Within HISS, a Ge dangling bond back-bonded to three O atoms near the GeO2/Ge(001) interface (3.6 Å into the amorphous GeO2 from interface 2) (remark: one site in one model; the same calculation in HSE06 missed its lab check) is found to have an energy of the 0/-1 charge transition level above the valence-band maximum of germanium of 0.89 eV.